| Crystal | System | Functional | Remark | out-of-plane IR intensity per cell [km/mol] |
|---|---|---|---|---|
| amorphous SiO2 with 4.1 OH/nm² | band of the O-H stretch of hydrogen-bonded OH bonded to Si (the lower in wavenumber of 2 such; one mode per cell) at the reacting site before the step O-H* + O-MoCl4* → (O)2MoCl3* + HCl (earlier: MoCl5 binds at O-H and loses Cl as HCl), simulation cell of 1.5 nm² | r2SCAN+rVV10 | not checked against measurements; one small patch, and a learned potential made the glass | 120 |